Computed values

| formula | space group | functional | result |
|---|---|---|---|
| Li2Mn3SbO8 | C2/m | r2SCAN+U | electron effective mass in a direction tilted 19 degrees from the a axis 0.83 m0; electron mass parallel to the b-axis 1.5 m0; conduction-band effective mass at 19° from the normal to the (001) plane 1.9 m0 |
| Pt2MnIn | Pmmn | r²SCAN | V/N 16.3 Å³/atom |
| Ba3Pd3Sn | Cmcm | r²SCAN | imaginary part of the interband dielectric function at 3 eV 8.4; imaginary part of the interband dielectric function at 5 eV 4.1 |
| Hf2Zn3In3 | Pmmm | r²SCAN | imaginary part of the interband dielectric function at 0.5 eV 11; imaginary part of the interband dielectric function at 0.75 eV 7.9; imaginary part of the interband dielectric function at 1 eV 9.4; imaginary part of the interband dielectric function at 1.25 eV 13; imaginary part of the interband dielectric function at 1.5 eV 16; imaginary part of the interband dielectric function at 2 eV 28 |
| Eu3P3N7 | P2/c | r²SCAN | m_e* 1.40 m0 |
| Ba4WN4Cl2 | P2_1/m | HSE06 | computed bandgap 3.31 eV |
| Rb2KPuF6 | P2_1/c | r²SCAN | d_NN(Pu–F) 2.27 Å; d_NN(K–F) 2.61 Å; d_NN(Rb–F) 2.78 Å |
| Ag14ZnGe | Amm2 | r²SCAN | average atomic basin volume of silver from Bader analysis 17.3 Å3; average atomic basin volume of zinc from Bader analysis 14.1 Å3; average atomic basin volume of germanium from Bader analysis 17.9 Å3 |